DFT results

Task: estimate the ωB97X-D3(BJ) result for gaseous Cr(CO)4(PMe3)⁺ (quartet, cation of: tetracarbonyl(trimethylphosphine)chromium) (remark: a ground state's spin is unsure).
Answer: ZPVE 4.012 eV

Task: estimate the ωB97X-D3(BJ) result for gaseous Fe(CO)3(py)⁺ (quartet, cation of: tricarbonyl(pyridine)iron) (remark: a ground state's spin is unsure).
Answer: ZPVE 3.111 eV